Y2O3(111) (bixbyite, clean surface), surface Y atom (bonded to 5 O, and to O of the adsorbate; 0.8 Å below the adsorbate-free surface's top heavy atom) beside reacted hexafluoroacetylacetone (enol) (split into C5HF6O2 (on Y) and H (on O)), adsorbate coverage of 0.52 per nm² | PBEsol ΔSCF on r²SCAN+rVV10 geometries (remark: its lab check passed, but had no case like this; its calibration, in a metal, may not carry over; other products may be lower; less sure for a transition metal in a compound) | Y 3d5/2 binding energy (referenced to the vacuum level of the adsorbate-free surface, calibrated to one measured line): 161.11 eV